Simulation summary

crystal & symmetry & theory & magnetic moment [μB/atom] \\
\hline
KCOF₃ (potassium trifluoromethoxide) & P-3m1, trigonal & r²SCAN+rVV10 & 0.0 \\